Simulation summary

## gaseous RhCp(N2), name: (cyclopentadienyl)(dinitrogen)rhodium
binary-encounter-Bethe (BEB) theory on Hartree-Fock orbitals with an ωB97M-V threshold results
remark: not checked against measurements; Hartree-Fock's electronic state may differ from DFT's; a ground state's spin is unsure
peak value of the total electron ionisation cross-section Q_ion: 19.3 Å²
electron energy at the ionization cross section maximum: 77 eV

## Al(CH3CH(CH3)O)Cl2 adsorbed on Al-terminated Al3Ti(110)
detailed balance with unit sticking on RPBE//rev-vdW-DF2 results
remark: the same calculation in rev-vdW-DF2 missed its lab check on binding energies
log10 of the desorption rate constant in s⁻¹ at 200 °C: 3.3
log10 of the desorption rate constant in s⁻¹ at 300 °C: 5.9
log10 of the desorption rate constant in s⁻¹ at 400 °C: 7.6

## pseudomorphic Pt on Rh(110)
rev-vdW-DF2 results
remark: the same calculation in r2SCAN+rVV10 missed its lab check on wetting; the program warned about an electronic state
monolayer binding energy per adatom, relative to atoms in vacuum, for the first ML (> 0 if bound): 6.23 eV

## bare Cu(111), reaction EtOH → OEt* + H* (by O-H scission; EtOH = ethanol), 0.88 nm² cell
r2SCAN+rVV10 results
remark: this method missed its lab check on barriers
reaction barrier from the adsorbed state: 1.13 eV
TS energy relative to separated reactants: 0.48 eV

## R-stacked bilayer MoS2 sliding from the AbA BcB to the AbA CaC configuration, biaxially strained by +2%, stacking written from the bottom layer up, anion sites capitalized
HSE06-D3(BJ) on r2SCAN+rVV10 geometries results
remark: not checked against measurements
electrostatic potential step change (top − bottom, in vacuum): 111.0 mV
magnitude of ΔP_2D/2 on switching (out-of-plane dipole per unit area): 0.491 pC/m

## AlN(10-10), with one OH on each top Al and one H on each top N, after replacing 6.5 OH per nm² by Cl, reaction OH(surface) + 1/2 Cl2(g) → Cl(surface) + 1/2 O2(g) + 1/2 H2(g), 0.93 nm² supercell
RPBE//r2SCAN+rVV10 results
remark: not checked against measurements; the starting surface has a lower form
mean energy change of the reaction on going from zero to this coverage: 1.49 eV

## gas-phase reaction between WOF4 and SiCl2 yielding the insertion product WO(SiCl2F)F3
transition-state theory with Eckart tunneling on CCSD(T)//ωB97X-D3(BJ) results
remark: the same calculation in ωB97M-V missed its lab check on rates; overstated, as the saddle lies below the reactants; may be far slower at low pressure; its basis overbinds saddles with such heavy atoms, so the barrier is probably too low
log₁₀ of the rate coefficient in cm³ molecule⁻¹ s⁻¹ at 100 °C in the high-pressure limit: -13.3
log₁₀ of the rate coefficient in cm³ molecule⁻¹ s⁻¹ at 200 °C in the high-pressure limit: -13.6
log₁₀ of the rate coefficient in cm³ molecule⁻¹ s⁻¹ at 300 °C in the high-pressure limit: -13.8
log₁₀ of the rate coefficient in cm³ molecule⁻¹ s⁻¹ at 400 °C in the high-pressure limit: -13.9

## non-crystalline Ga-Zn oxide of metal composition Ga:Zn = 1:2, O atom (neighbours Zn at 1.88 Å (which has 4 O), Zn at 1.98 Å (4 O), Ga at 2.09 Å (4 O), Zn at 2.10 Å (4 O); 3.03 Å from the defect) at an O vacancy (charge +1; the missing O was bonded to 1 Ga and 3 Zn; nearest metals Ga at 1.9 Å, Zn at 2.2 Å, Zn at 2.3 Å, Zn at 2.5 Å and Zn at 3.5 Å)
HSE06 on r2SCAN geometries results
remark: not checked against measurements; a learned potential made the glass; it may ionize in a larger cell; this form is never the stable one in HSE06
Fermi contact coupling A_iso of ¹⁷O: -93.0 MHz
smallest-magnitude principal component of the oxygen-17 hyperfine interaction: -84.0 MHz
principal ¹⁷O hyperfine coupling constant of intermediate magnitude: -85.0 MHz
largest-magnitude principal component of the oxygen-17 hyperfine interaction: -109 MHz

## pristine (0001) facet of Ru, ordered monolayer of the alkyne C20H38 (R-C≡CH → RCC* + ½ H2, R = octadecyl), molecules packed at 3.97 per nm², 1 to a cell
BEEF-vdW on rev-vdW-DF2 geometries results
remark: this kind of calculation missed its lab check; such changes were mostly too negative
coating-induced work function change: -1.12 eV

## reaction NbF4(NCO)(g) → NbF4(g) + NCO(g)
ωB97M-V//ωB97X-D3(BJ) results
remark: not checked against measurements
bond dissociation energy (BDE) at 0 K: 3.73 eV

## 2H-tungsten(IV) sulfide, carbon-hydrogen pair (C_S–H_i), 2H polytype, at the measured lattice, charge -1, C3v symmetry, atom: the defect's C, with 1 H and 3 W as neighbours
r2SCAN results
largest principal self-force constant with all other atoms frozen: 50.6 eV/Å²
self-force constant along the middle principal axis with the rest of the lattice frozen: 16.3 eV/Å²
on-site force constant along the softest direction (all other atoms fixed): 16.1 eV/Å²

## reconstructed clean β-Ga2O3(010) surface after adsorption of 7.3 HCl molecules per nm², 1.37 nm² supercell
r2SCAN+rVV10 results
remark: a rebuilt layer, which a real surface needn't reach
vacuum potential energy step change from the unmodified surface, relative to the deep-slab potential: 0.15 eV

## non-crystalline In-Ga oxide of metal composition In:Ga = 3:1, nearest metal to an H on metal at interstitial H (charge -1)
LAK ΔSCF on r2SCAN geometries results
remark: not checked against measurements; a learned potential made the glass; without the cell's charged background, about 0.2 eV higher per unit of positive charge; some sites aren't minima in HSE06; some sites include a lasting rearrangement of the glass; most sites probably have a lower form
site-averaged In 3d CLS (13 In sites, site BE minus mean In BE in the defect-free film): -0.30 eV
min. ΔBE(In 3d) (13 In sites, vs. mean In BE of the defect-free film): -0.61 eV
shift in In 3d core-electron binding energy (ΔCEBE) from the In average of the film without defects, maximum of 13 indium sites: 0.10 eV
average In 3d BE shift for the 4 sites with 4 O and 1 H nearest neighbors (vs. the In mean in the defect-free film): -0.04 eV
average In 3d BE shift for the 8 sites with 5 O and 1 H nearest neighbors (vs. the In mean in the defect-free film): -0.44 eV

## peroxide-type STH defect (q = +2) in a-InGaZnO4, on atoms no more than a few Å from an O site at the VB top that originally had one Ga–O bond of 1.87 Å and Zn–O bonds of 1.94 and 2.07 Å
DD-PBE0 results
remark: a learned potential made the glass; not checked against measurements, and a related check on crystals missed; a single hole may be bound too weakly; one site in one model
effective correlation energy U: -1.26 eV

## the reaction SiHOC(CH3)(CHC(CH3)(O))* → acac* + SiH* on Si-terminated IrSi(011) (axes b < a < c), acac: acetylacetonate
harmonic transition-state theory on optB88-vdW//rev-vdW-DF2 results
remark: the same calculation in rev-vdW-DF2 missed its lab check on barriers; a much lower path may exist
log10 kf(200 °C) in s⁻¹: 1.3
log10 kf(300 °C) in s⁻¹: 3.6
log10 kf(400 °C) in s⁻¹: 5.3
log10 of the reverse rate constant in s⁻¹ at 300 °C, per site at unit coverages: 12.1

## non-crystalline In-Zn oxide of metal composition In:Zn = 1:1, In atom (neighbours O at 2.15, 2.21, 2.30 and 2.31 Å; nearest metal Zn at 3.13 Å; 2.02 Å from the defect) with the most spin in its sphere at an O vacancy (charge +1; the missing O was bonded to 2 In and 1 Zn; nearest metals In at 2.0 Å, Zn at 2.1 Å, In at 2.3 Å, In at 3.1 Å and Zn at 3.8 Å)
HSE06 on r2SCAN geometries results
remark: not checked against measurements; a learned potential made the glass; it may ionize in a larger cell; this method's Ga and In couplings were 30 to 70% too small in two measured radicals; the isotropic part lacks core polarization; this form is never the stable one in HSE06
isotropic hyperfine parameter a for In-115: 5351 MHz
smallest-magnitude principal value of the ¹¹⁵In hyperfine tensor: 5264 MHz
¹¹⁵In hyperfine coupling tensor principal component (intermediate in magnitude): 5270 MHz
strongest principal hyperfine coupling to the indium-115 nucleus: 5519 MHz

## hexagonal boron nitride, hydrogen interstitial defect, at the measured lattice, charge +1, C3v symmetry, local vibrational mode: the only one, mainly a stretch of N-H
r2SCAN results
harmonic vibrational wavenumber: 3173 cm-1
harmonic LVM frequency ω after D-for-H substitution at the defect: 2311 cm-1
mode wavenumber in the harmonic approximation (one N 1.04 Å from the defect's H labelled as ¹⁵N rather than ¹⁴N): 3167 cm-1

## pristine rhodium (111) substrate, O atom (in C4MoO4; bonded to C and Mo) of reacted Mo(CO)6 (split into C4MoO4 (on Rh) and 2 × CO (on Rh)), surface concentration Γ = 1.01 nm⁻²
RPBE ΔSCF on r2SCAN+rVV10 geometries results
remark: not checked against measurements; other products may be lower
core-level shift (CLS) of O 1s, after addition of the surface's pre-adsorption work function, with respect to O bound to C in the free hexacarbonylmolybdenum(0) molecule: -3.75 eV

## clean (110) surface of tungsten, reaction AlCl3 → AlCl2* + Cl*, 1.13 nm² slab cell, gas phase at 10 Pa
transition-state theory on rev-vdW-DF2//r2SCAN+rVV10 results
remark: this method missed its lab check on sticking probabilities; an upper limit; no saddle was found
lg of the reactive collision probability at the surface at 250 °C: 0.0

## Re lattice-matched in-plane to an Au(110) substrate
PBEsol results
remark: the same calculation in r2SCAN+rVV10 missed its lab check on wetting
energy per atom to add ML 3, referenced to strain-free bulk metal: -0.20 eV

## gaseous InMe3(thf), name: trimethyl(tetrahydrofuran)indium
ωB97X-D3(BJ) results
ZPVE: 6.154 eV

## amorphous In-Ga-Zn-O (In:Ga:Zn = 3:2:1), In atom (bonded to 6 O; 3.77 Å from the defect) at an O vacancy (charge 0; the missing O was bonded to 2 In and 2 Ga; nearest metals In at 1.9 Å, Ga at 2.2 Å, In at 2.3 Å, Ga at 2.4 Å and In at 2.9 Å)
r2SCAN results
remark: such values missed their lab check, which had only other elements; a learned potential made the glass
¹¹⁵In quadrupolar coupling constant C_Q: 250 MHz
asymmetry ηQ of the quadrupole coupling tensor: 0.60

## gas-phase dissociative electron attachment e⁻ + GeMe3(O2CH) → GeMe3⁻ + O2CH
PBE0-D3(BJ)//ωB97X-D3(BJ) results
remark: not checked against measurements
thermodynamic threshold energy at 0 K: 3.27 eV

## gas-phase reaction SiH3(OtBu) → SiH3(OH) + Me2C=CH2
PBE0-D3(BJ) results
remark: not checked against measurements
enthalpy of activation, ΔH‡, at T = 298 K for one step: 223.3 kJ/mol
STS − S_reactants at 298 K and 1 bar, single step: 13 J/(mol K)